Formula  Space group  System  Functional  Remark  Result
natisite-type TiNa<sub>2</sub>GeO<sub>5</sub>  -  Ga<sub>Ge</sub> center, 1/4 substitution  HSE06  -  substitution energy E<sub>sub</sub> 2.67 eV
Sn2Pt2SSe7  Cm  sheet, 2 layers  LDA  -  calculated bandgap 0.89 eV
monoclinic OsHBrCl<sub>5</sub>  Cm, no. 8  -  r2SCAN+D3(BJ)  doubtful  directional harmonic mean hole mass ⟨1/m<sub>h</sub>*⟩⁻¹ 2.097 m_0
monoclinic Ir<sub>2</sub>Ca<sub>3</sub>B  C2/c, no. 15  V<sub>B</sub> (q = 0) center, 24 atoms/cell  r2SCAN+SOC  -  electronic DOS in a window of about ±0.4 eV centered on the Fermi energy 0.443 states/eV per atom
monoclinic Ga<sub>2</sub>TeS  Cm, no. 8  Te<sub>S</sub> (q = 0) center (site 3 of 3), supercell size: 36 atoms, reference: pure elements  SevenNet-l3i5+D3(BJ) (machine-learned potential)  -  E<sub>f</sub> 0.66 eV
monoclinic VNbO<sub>5</sub>  P2<sub>1</sub>/m, no. 11  (010) surface, 5.5 Å thick film  PBEsol+U  -  electron affinity 4.54 eV
tetragonal IrCa<sub>4</sub>  I4<sub>1</sub>/amd, no. 141  (001) surface, 6.1 Å thick film  vdW-DF3-opt2  -  electronic DOS in a window of about ±0.4 eV centered on the Fermi energy 0.694 states/eV per atom
Cs3H2Br  P-3m1  -  r2SCAN  -  calculated widest gap in the density of states around E<sub>F</sub> 3.106 eV; calculated energy gap between occupied and unoccupied states 3.106 eV
monoclinic AgLa<sub>2</sub>Si<sub>2</sub>  C2/m, no. 12  (010) surface, 6.6 Å thick film  r2SCAN  doubtful: it includes the strain energy of another functional's geometry  surface energy γ 1.28 J/m^2
trigonal Pt<sub>4</sub>TiSe<sub>5</sub>Te<sub>5</sub>  P3m1, no. 156  P<sub>Te</sub> center (site 2 of 5), with 6.67% phosphorus  MVS  -  electronic DOS in a window of about ±0.4 eV centered on the Fermi energy 0.309 states/eV per atom; spin polarization near E<sub>F</sub> 19.10 %; max. atomic spin moment m<sub>s</sub> 0.194 Bohr magnetons
orthorhombic WTiB<sub>2</sub>  Amm2, no. 38  (110) surface, 5.5 Å thick film  r2SCAN  doubtful: it includes the strain energy of another functional's geometry  surface energy γ 3.34 J/m^2
hexagonal InZnSc  P-62m, no. 189  (10-10) surface, 6.6 Å thick film  SevenNet-l3i5 (machine-learned potential)  -  surface energy γ 0.92 J/m^2
tetragonal Lu<sub>2</sub>MgGe<sub>2</sub>  P4/mbm, no. 127  -  LDA  -  calculated bandgap 0.00 eV
monoclinic Nb<sub>2</sub>NiS<sub>6</sub>  C2/m, no. 12  Ni<sub>i</sub> (q = 0) center, supercell size: 27 atoms, reference: pure elements  HSE06  doubtful: it includes the strain energy of another functional's geometry  E<sub>f</sub> -0.77 eV
tetragonal AlGa<sub>4</sub>Ni<sub>5</sub>  P4/mmm, no. 123  (101) surface, 8.5 Å thick film  r2SCAN  -  surface energy γ 2.04 J/m^2
trigonal Sr<sub>2</sub>TeBr<sub>2</sub>  P-3m1, no. 164  (11-20) surface, 9.5 Å thick film  HSE06  -  calculated bandgap 3.59 eV
tetragonal Zn<sub>2</sub>AgPt<sub>2</sub>  P4/mbm, no. 127  (101) surface, 10.5 Å thick film  rev-vdW-DF2  -  electronic DOS in a window of about ±0.2 eV centered on the Fermi energy 0.347 states/eV per atom
tetragonal Al<sub>2</sub>Te<sub>2</sub>Se  I4<sub>1</sub>md, no. 109  -  PET-MAD-S 1.6 (machine-learned potential)  -  formation energy from the elements -0.66 eV atom⁻¹
tetragonal Pt<sub>9</sub>Rh<sub>2</sub>Fe  P4/mmm, no. 123  Ru<sub>Fe</sub> center, 1/4 substitution  r2SCAN  -  substitution energy E<sub>sub</sub> 1.42 eV
hexagonal Sn<sub>2</sub>V  P6<sub>4</sub>22, no. 181  -  LDA  doubtful: it includes the strain energy of another functional's geometry  formation energy from the elements 0.08 eV atom⁻¹
monoclinic RuCa<sub>2</sub>Si<sub>2</sub>  C2/m, no. 12  -  r2SCAN  -  mean atomic volume 20.8 Å3/atom
ScZr5N6  C2/m  Hf substituting for Zr (site 3 of 3), 1 in 15  r2SCAN+D3(BJ)  -  electronic DOS in a window of about ±0.4 eV centered on the Fermi energy 0.291 states/eV per atom
orthorhombic Zn<sub>6</sub>Pt<sub>5</sub>  Immm, no. 71  V<sub>Zn</sub> (q = 0) center (13-fold site), Zn-rich limit, 33-atom supercell  PBEsol  -  E<sub>f</sub> 1.72 eV
tetragonal PdV  P4/nmm, no. 129  -  rMS-RPBEl  -  electronic DOS in a window of about ±0.4 eV centered on the Fermi energy 0.965 states/eV per atom